We ran HISS on the W-Si pair (W(Hf)–Si(Hf)) in m-HfO2 (net spin 1 μB at charge +1 and 2 μB at charge 0, in a metastable form at charge 0) (remark: such values missed their lab check) and found that its free-to-bound emission linewidth at 0 K (electron capture in charge state +1) is 0.59 eV.
When the Mg-Mg pair (Mg(Si)–Mg(Si)) in 4H-SiC (on the hexagonal site of Si and the quasi-cubic site of Si, net spin 2 μB at charge 0 and 3 μB at charge -1, in a metastable form at charge -1) is calculated with DD-r2SCAN (remark: the spin is unsure; may be a broken-symmetry spin state; such values missed their lab check), the free-to-bound emission linewidth at 0 K (electron capture in charge state 0) is 0.38 eV and the PL FWHM (0 K, hole capture, initial charge -1) is 0.35 eV.